| compound | space group | functional | electron effective mass [m_0] |
|---|---|---|---|
| C19H16N2O4 | P1, #1 | r2SCAN+rVV10 | 7.10 |
| Co(BrO4)2·6H2O | P-3m1, #164 | r2SCAN+rVV10 | 0.85 |